First-principles data

MS0 gives AgAsCO [P2₁/m] a calculated band gap of 1.38 eV. TM predicts that In₃CdSr₂ [Cm] has a calculated band gap of 0.00 eV. HSE predicts that Sr₂SSe [P4/mmm] has a calculated band gap of 3.26 eV. GGA-PBEsol predicts that AlInN2 [P-4m2] has a calculated band gap of 1.11 eV. As measured, Al0.5In0.5N (alloy, wurtzite, P63mc) has an optical gap of 2.56 eV (film, sputtered on sapphire, degenerate n-type 10^20-10^21 cm-3, Burstein-Moss shifted).